Simulation summary

According to r²SCAN, V2RuRh3 in P2/m (remark: metallic, and in good metals electrons carry most of the heat) has a B/G ratio of 2.05, a longitudinal sound velocity of 6.40 km s⁻¹, a shear wave velocity of 3.48 km s⁻¹, an average acoustic velocity of 3.89 km s⁻¹, a TD of 486 K and a minimum lattice thermal conductivity κ_min of 1.3 W/(m·K).
According to r2SCAN+SOC, C₄H₄O₄Pb in No. 14 has a magnitude of the valence-band spin splitting of 0.00 meV, a spin-splitting coefficient αVB of 0.00 eV Å, a magnitude of the conduction-band spin splitting of 0.00 meV and a spin-splitting strength α in the conduction band of 0.00 eV Å.
According to r²SCAN, double perovskite Ba₂DyOsO₆ (remark: 4f levels left out) has an energy above hull (E_hull) of 0.0 meV atom⁻¹, a calculated density of 8.19 g/cm3, a total magnetization excluding 4f moments of 0.00 μB per formula unit and a ΔEf with SOC of -2.779 eV/atom.
At the r²SCAN level, MgRh5In4 in P4/mmm shows a plasma energy of 4.37 eV, a Fermi velocity vF (rms) of 7.41 ×10⁵ m/s, a λ × ρ0 of 22.1 ×10⁻¹⁶ Ω m², a minimum plasma frequency of 3.84 eV, a largest principal value of ωp of 4.61 eV and a ρ0λ along the best axis of 19.8 ×10⁻¹⁶ Ω m².
At the r²SCAN level, RhIrAl₂ in No. 225 shows a spectral reflectance R(λ) at 450 nm of 42 %, a spectral reflectance R(λ) at 550 nm of 45 %, a spectral reflectance R(λ) at 633 nm of 49 % and a spectral reflectance R(λ) at 650 nm of 50 %.
At the r²SCAN level, BaCu₃Ga₂ in No. 12 shows an electron occupation of the 5p subshell per barium atom of 6.0, a centroid of the occupied Ba 5p PDOS (EF = 0) of -13.98 eV, an electron occupation of the 3d subshell per copper atom of 9.7, a centroid of the occupied Cu 3d PDOS (EF = 0) of -3.29 eV, an electron occupation of the 4s subshell per gallium atom of 1.5 and a centroid of the occupied Ga 4s PDOS (EF = 0) of -6.32 eV.
According to r2SCAN+rVV10, Rb₂NaGaAs₂ in No. 72 has an energy offset between the first and second valence bands of 0.05 eV.
At the r²SCAN level, CaB6O10 in P21/c shows a bulk modulus K of 70 GPa.
At the r²SCAN level, SrCaSmBiO₆ in No. 2 shows a V/N of 14.8 A^3/atom.
At the r²SCAN level, Ca₄RuAg in No. 15 shows a dNN(Ca–Ru) of 2.87 Å and a dNN(Ca–Ag) of 3.14 Å.
According to r²SCAN, LaNb₄O₆ in No. 123 has an ε2^inter(3 eV) of 7.1 and an ε2^inter(5 eV) of 5.8.
According to r²SCAN, Hf2Mn5B4 in Fmmm has an elastic stiffness C44 of 137 GPa, an elastic stiffness C55 of 80.1 GPa and an elastic stiffness C66 of 135 GPa.
According to r²SCAN, ErAu2In in Fm-3m has an average net Bader charge per Er atom of 1.71 e, an average net Bader charge per Au atom of -1.08 e and an average net Bader charge per In atom of 0.45 e.
According to r2SCAN+rVV10, Rb₃FeS₃ in No. 64 has a mean Rb Bader volume of 28.9 Å3, a mean Fe Bader volume of 11.5 Å3 and a mean S Bader volume of 36.8 Å3.
According to r2SCAN+U shifted to the HSE06 gap, SnNbMoO₆ in No. 102 has a calculated absorption threshold measured from the band-gap energy of 0.03 eV, a photon energy at which the direct absorption coefficient reaches 10 μm⁻¹ of 2.70 eV, a 589 nm absorption coefficient due to k-conserving transitions of 0.88 per μm and an ideal PCE at 0.5 μm absorber thickness (direct transitions only) of 21.6 %.
At the r2SCAN+U level, K₂MnPO₃F₄ in No. 14 shows an elastic stiffness C11 of 47.1 GPa, an elastic stiffness C12 of 18.2 GPa, an elastic stiffness C13 of 28.1 GPa, an elastic stiffness C22 of 60.7 GPa, an elastic stiffness C23 of 17.3 GPa and an elastic stiffness C33 of 55.3 GPa.